DFT results

Task: estimate the r²SCAN result for NbGaAl2 (I4/mmm).
Answer: cell volume per atom 15.8 A^3/atom

Task: estimate the r²SCAN result for GePN₃ (#9).
Answer: cell volume per atom 12.0 A^3/atom